## Ba3Ag3Zn8 (space group Immm)
r²SCAN results
400–700 nm absorption cross section per volume of a sphere in water in the small-particle limit: 21 μm²/μm³
700–1350 nm absorption cross section per volume of a sphere in water in the small-particle limit: 6.3 μm²/μm³

## Ca2Sc2Ge2O (space group I4/mmm)
r²SCAN results
400–700 nm absorption cross section per volume of a sphere in water in the small-particle limit: 14 μm²/μm³
700–1350 nm absorption cross section per volume of a sphere in water in the small-particle limit: 4.9 μm²/μm³

## BaMgAl (space group I4/mmm, no. 139)
r²SCAN results
400–700 nm absorption cross section per volume of a sphere in water in the small-particle limit: 21 μm²/μm³
700–1350 nm absorption cross section per volume of a sphere in water in the small-particle limit: 6.0 μm²/μm³

## WRuRhIr (space group Pmmm, no. 47)
r²SCAN results
400–700 nm absorption cross section per volume of a sphere in water in the small-particle limit: 6.5 μm²/μm³
700–1350 nm absorption cross section per volume of a sphere in water in the small-particle limit: 2.2 μm²/μm³

## Sc₄Ni₂PdIn (space group R-3m, no. 166)
r²SCAN results
400–700 nm absorption cross section per volume of a sphere in water in the small-particle limit: 19 μm²/μm³
700–1350 nm absorption cross section per volume of a sphere in water in the small-particle limit: 11 μm²/μm³

## Ca₂Au₄Al₃ (space group Cmce, no. 64)
r²SCAN results
400–700 nm absorption cross section per volume of a sphere in water in the small-particle limit: 19 μm²/μm³
700–1350 nm absorption cross section per volume of a sphere in water in the small-particle limit: 3.5 μm²/μm³

## Ti6AlC4 (space group Cmcm)
r²SCAN results
400–700 nm absorption cross section per volume of a sphere in water in the small-particle limit: 13 μm²/μm³
700–1350 nm absorption cross section per volume of a sphere in water in the small-particle limit: 5.4 μm²/μm³

## Sr₃Pd₂P₄ (space group C2/m, no. 12)
r²SCAN results
400–700 nm absorption cross section per volume of a sphere in water in the small-particle limit: 13 μm²/μm³
700–1350 nm absorption cross section per volume of a sphere in water in the small-particle limit: 6.9 μm²/μm³